- anatase TiO$_{2}$, Co atom occupying a Ti lattice site, charge 0, spin 1/2, about C2v symmetry, nucleus: O with 2 Ti at 1.90 to 1.98 Å and 1 Co at 1.91 Å, 1.91 Å from the atom with the most spin, mean of 2 alike: DD-PBE0 on HSE06 geometries (remark: a lower, rearranged state exists) isotropic ¹⁷O hyperfine coupling a 1.99 MHz, axial ¹⁷O hyperfine coupling b (A∥ = a + 2b) 3.18 MHz, quadrupole coupling eQVzz/h of ¹⁷O -4.91 MHz, net spin on the atom (in its Voronoi cell) -0.028 electrons
- monoclinic HfO2 (space group P21/c), Si on Hf's site next to interstitial Cu, charge +2, spin 1/2, about C1 symmetry, nucleus: O with 1 Cu at 1.92 Å and 3 Hf at 2.13 to 2.17 Å, 1.92 Å from the atom with the most spin: DD-PBE0 on HSE06 geometries isotropic ¹⁷O hyperfine coupling a -26.9 MHz, axial ¹⁷O hyperfine coupling b (A∥ = a + 2b) -13.8 MHz, quadrupole coupling eQVzz/h of ¹⁷O -2.84 MHz, net spin on the atom (in its Voronoi cell) 0.073 electrons
- alpha-Al$_{2}$O$_{3}$ (space group R-3c), C atom occupying an Al lattice site next to a Ge atom occupying an Al lattice site, charge +1, spin 1/2, about C3 symmetry, nucleus: O with 4 Al at 1.84 to 1.97 Å, 2.57 Å from the atom with the most spin, mean of 3 alike: hybrid DFT (HSE06) isotropic ¹⁷O hyperfine coupling a -6.77 MHz, axial ¹⁷O hyperfine coupling b (A∥ = a + 2b) -2.75 MHz, quadrupole coupling eQVzz/h of ¹⁷O 2.49 MHz, field-gradient asymmetry η 0.52, net spin on the atom (in its Voronoi cell) 0.018 electrons, net s spin on the atom (in its PAW sphere) 0.001 electrons
- 4H-SiC (space group P6$_{3}$mc), Be atom occupying a Si lattice site next to the O interstitial, 4H polytype, charge -1, spin 1/2, on the quasi-cubic site of Si, about Cs symmetry, nucleus: O with 1 C at 1.36 Å, 1 Si at 1.67 Å and 1 Be at 1.78 Å, part of the defect, 1.36 Å from the atom with the most spin: r2SCAN on HSE06 geometries (remark: in a test radical the isotropic part was over 25% off the all-electron value) isotropic ¹⁷O hyperfine coupling a -24.4 MHz, axial ¹⁷O hyperfine coupling b (A∥ = a + 2b) -15.9 MHz